We ran HSE06 on r2SCAN geometries on an O atom (bonded to 1 In and 3 Zn; 3.44 Å from the defect) at interstitial H (charge +1; as a hydroxyl; nearest metals Zn at 2.2 Å, Zn at 2.4 Å, In at 2.5 Å, Ga at 2.7 Å and Ga at 2.8 Å) in amorphous InGaZnO4 (remark: such values missed their lab check; a learned potential made the glass) and found that its ¹⁷O quadrupolar coupling constant C_Q is 2.64 MHz.